| crystal | symmetry | functional | mean distance d_avg of the 2 nearest atoms from the Cu site [Å] |
|---|---|---|---|
| C2H6Cu | P21/c, no. 14 | r2SCAN+D3(BJ) | 2.017 |
| Cs6RbKCu4P4 | Cm | PBEsol | 2.217 |
| Cs2Rb2Cu2PAs | Pm | r²SCAN | 2.273 |
| Cu2PdK2Cl8 | C2/m, no. 12 | PBEsol | 2.194 |